Calculated properties

the CsCl-type NiAl Σ3 (111)[1-10] symmetric tilt boundary with Co replacing Ni (solute coverage 1.76 atoms/nm²) was studied in RPBE (remark: not checked against measurements), where its segregation energy from the same sort of site in bulk NiAl (negative if bound) at the most stable site equals -0.04 eV.